Computed values

monoclinic lithium nickel oxide Li3Ni2O5 in C2, no. 5 | r2SCAN+U (remark: the magnetic order is undecided) | largest atomic moment: 1.64 μB | magnetisation: 0.14 T | lead of parallel spins over the best other order: 0.0 meV per magnetic atom
tetragonal AsNU in P4/nmm, no. 129 | r²SCAN (remark: the magnetic order is undecided) | largest atomic moment: 1.44 μB | magnetisation: 0.38 T | size of the spin polarisation at Fermi level: 83 % | lead of parallel spins over the best other order: 0.0 meV per magnetic atom
triclinic silver platinum fluoride AgPtF6 in P-1, no. 2 | r2SCAN+rVV10 | largest atomic moment: 0.49 μB | magnetisation: 0.00 T | lead of parallel spins over the best other order: -2 meV per magnetic atom
orthorhombic cadmium manganese rhodium oxide CdMnRhO4 in Imma, no. 74 | r²SCAN | largest atomic moment: 3.36 μB | magnetisation: 0.00 T | lead of parallel spins over the best other order: -40 meV per magnetic atom
hexagonal uranium gallium nitride U5Ga3N in P63/mcm, no. 193 | r²SCAN | largest atomic moment: 2.31 μB | magnetisation: 0.19 T | size of the spin polarisation at Fermi level: 35 % | lead of parallel spins over the best other order: -17 meV per magnetic atom
PbEu2SnTe4 in P4/mmm | r²SCAN | largest atomic moment: 6.89 μB | magnetisation: 0.00 T | lead of parallel spins over the best other order: -4 meV per magnetic atom
tetragonal ferrous mercury thiocyanate in I-4, no. 82 | r²SCAN | largest atomic moment: 3.22 μB | magnetisation: 0.00 T
FeNiP in P21/m | r²SCAN | largest atomic moment: 2.53 μB | magnetisation: 0.00 T | size of the spin polarisation at Fermi level: 0.0 % | lead of parallel spins over the best other order: -122 meV per magnetic atom
tetragonal Cl2F4FePb2 in I4/mmm, no. 139 | r²SCAN | largest atomic moment: 3.43 μB | magnetisation: 0.00 T | size of the spin polarisation at Fermi level: 0.0 % | lead of parallel spins over the best other order: -34.7 meV per magnetic atom
monoclinic O7P2V in P21, no. 4 | r2SCAN+rVV10 (remark: the magnetic order is undecided) | largest atomic moment: 0.81 μB | magnetisation: 0.09 T | lead of parallel spins over the best other order: 0.0 meV per magnetic atom
CdMn2O3 in Immm | r2SCAN+U | largest atomic moment: 4.24 μB | magnetisation: 0.00 T | lead of parallel spins over the best other order: -33 meV per magnetic atom
Li2GdAu4 in I4/mmm | r²SCAN | largest atomic moment: 7.10 μB | magnetisation: 0.67 T | size of the spin polarisation at Fermi level: 13 % | lead of parallel spins over the best other order: 15 meV per magnetic atom